Formula & Space group & Case & Method & Remark & Result & lab value \\
\hline
Ga7BN8 & Pmm2 & NM calculation & HSE06 hybrid DFT & - & calculated Eg 3.24 eV & - \\
TiV2BC2 & Cmcm & - & r2SCAN meta-GGA & - & volumetric mass density 5.42 g/cc; cohesion energy 6.68 eV atom⁻¹; Fermi-level density of states 0.648 per eV per atom & - \\
Ba2Sr3Sc4Rh2Si2O10 & I4/mmm & - & DFT (PBEsol) & - & volume per atom 15.3 Å^3/atom & - \\
BeCd7SnSi7As12P4 & P1 & - & HSEsol & - & calculated Eg 1.78 eV & - \\
CsOs12Si10Sb2 & P4/mmm & - & r2SCAN meta-GGA & - & shear modulus of elasticity 72 GPa; modulus of elasticity 180 GPa & - \\
iron tungsten molybdenum oxide (Fe2W2MoO12) & Pbcn & - & r2SCANh & - & volume per atom 16.5 Å^3/atom & - \\
MoGa6Al7Sb7As7 & R3 & - & r2SCAN+rVV10 & - & calculated Eg 0.00 eV & - \\
titanium germanide (Ti4Ge3) & I-43d & (110) surface plane & DFT (PBEsol) & - & workfunction 3.56 eV & - \\
Be3TaN3 & P63/mmc & - & r2SCAN meta-GGA & - & volumetric mass density 7.51 g/cc; decomposition energy ΔEd (compound minus competing phases) 158 meV per atom; cohesion energy 5.92 eV atom⁻¹; Fermi-level density of states 0.12 per eV per atom & - \\
Ta-Nb-Pd compound Ta10NbPd & P4/mmm & - & r2SCAN meta-GGA & - & E_form -0.06 eV atom⁻¹ & - \\
Ba-Cu-Al compound BaCu3Al2 & Cmcm & - & r2SCAN meta-GGA & - & E_form -0.21 eV atom⁻¹ & - \\
GeSbO3(AsO4) & P-1 & - & r2SCAN+rVV10 & - & electron density-of-states effective mass 0.45 m_0; hole DOS mass 16.47 m_0; minimum energy separation to the next conduction band for states near the CBM 2.30 eV; electron effective mass in the lightest direction 0.42 m_0; heaviest principal electron mass 0.49 m_0; splitting between the spin-up and spin-down conduction band minima 0.00 eV & - \\
sodium bismuth iron oxide (NaBi2FeO6) & R3 & - & r2SCAN+U+rVV10 & - & shear modulus of elasticity 49 GPa; modulus of elasticity 128 GPa & - \\
zirconium copper silicide (ZrCuSi) & Pnma & (201) surface plane & r2SCAN meta-GGA & - & surface energy 2.12 J m-2 & - \\
ordered Ta0.5Nb0.5S3 & P-1 & - & r2SCAN+rVV10 & - & shear modulus of elasticity 29 GPa; modulus of elasticity 73 GPa & - \\
Ca3Gd9Al13Si7O44N4 & C2 & - & r2SCAN meta-GGA & the magnetic order is undecided & max. atomic moment 6.86 μ_B & - \\
YAsO4 & Cmcm & - & r2SCAN meta-GGA & - & volumetric mass density 4.36 g/cc; decomposition energy ΔEd (compound minus competing phases) 104 meV per atom; cohesion energy 5.54 eV atom⁻¹ & YAsO4 (chernovite (zircon type), I41/amd): density = 4.85 g/cm³ \\
ordered Hg0.5Cd0.5Te0.25Se0.75(100) slab & C2 & - & r2SCAN+rVV10 & - & surface energy 0.37 J m-2 & - \\
Mn4GaSe4S4 & F-43m & - & r2SCAN+rVV10 & - & volumetric mass density 4.62 g/cc; decomposition energy ΔEd (compound minus competing phases) 52 meV per atom; cohesion energy 3.85 eV atom⁻¹ & - \\
LaNdO3 & Pna21 & - & PBE0 & 4f levels left out & calculated Eg 6.16 eV & - \\
Ba2YPd3 & Cmcm & - & r2SCAN meta-GGA & - & net spin moment 0.00 μB per atom & - \\
Ni4MnRe2As4TeO26 & P-1 & - & r2SCAN+U+rVV10 & - & volume per atom 11.0 Å^3/atom & - \\
sodium scandium tin oxide (NaScSnO4) & P2_1/c & - & r2SCAN meta-GGA & - & volume per atom 11.9 Å^3/atom & - \\
sodium molybdenum oxide (NaMo2O5) & P-1 & - & r2SCAN meta-GGA & - & E_form -2.02 eV atom⁻¹ & - \\
(NH4)2MgRuF6 & I4/m & - & HSE06 hybrid DFT & - & E_form -1.47 eV atom⁻¹ & - \\
ordered Zr0.5Ti0.5Ni3 & P6_3/mmc & - & r2SCAN meta-GGA & - & shear modulus of elasticity 97 GPa; modulus of elasticity 251 GPa & - \\
Ga2SiO5(100) slab & Pnnm & - & the study of adsorption in HSE06 (starting from r2SCAN's structures) & - & HSE06 ΔE_ads(H) -0.69 eV & - \\
Ge3SiO8 & Cmmm & start: HSE06 & G0W0@HSE06 & - & min. Eg^dir (G0W0, HSE06 start) 5.76 eV; smallest vertical gap relative to the band gap Eg, both from HSE06-based G₀W₀ 0.00 eV & - \\
CuAlBr4 (copper(I) tetrabromoaluminate) & P-42c & - & derived from HSE06, and from the study of self-trapping (r2SCAN+rVV10, with the carrier's self-interaction removed) & - & calculated Eg − STH level depth 3.77 eV & - \\
Ce3CmO8 & Pm-3m & - & r2SCAN meta-GGA & - & volume per atom 13.3 Å^3/atom & - \\
barium copper antimonide (Ba6CuSb2) & P-62m & - & r2SCAN meta-GGA & - & volume per atom 41.9 Å^3/atom & - \\
Li4TaN3 & Ibca & (010) surface & r2SCAN meta-GGA & - & surface energy 1.12 J m-2 & - \\